First-principles data

* interstitial H in the near-interface region of the Al2O3/GaN(0001) system, in GaN, 3.5 Å from interface 2 on its N face (000-1) facing Al2O3, relaxed with 1 N bond(s) at charge +1 and 3 Ga bond(s) at charge -1: HISS (remark: one site in one model; one charge is only metastable; the H stays a proton, with its electrons on the stack's own atoms; its depth differs with its charge; the same calculation in HSE06 missed its lab check) (+1/0) charge transition level above the VBM of GaN 4.74 eV
* V_O near the interfaces of SiO2 on polar-terminated GaN, 2.7 Å into amorphous SiO2 from interface 2 (N face, (000-1), of GaN), site bonded to 2 Si: r²SCAN (remark: one site in one model; a metastable level in HSE06; the same calculation in HSE06 missed its lab check) (+1/0) charge transition level above the VBM of GaN 1.94 eV